Simulation summary

| Formula | System | Theory | Remark | Quadrupole coupling C_Q of ⁷¹Ga [MHz] | Field-gradient asymmetry η |
|---|---|---|---|---|---|
| amorphous InGaZnO4 | Ga atom (bonded to 5 O; to 4 O without the defect; 3.34 Å from the defect) at an O vacancy holding one H (charge +1; as H on metal; the missing O was bonded to 1 In, 1 Ga and 2 Zn; nearest metals Ga at 1.9 Å, In at 2.3 Å, Zn at 2.6 Å, Zn at 3.1 Å and In at 3.6 Å) | DFT (r2SCAN) | such values missed their lab check; a learned potential made the glass; includes a lasting rearrangement of the glass | 8.0 | 0.76 |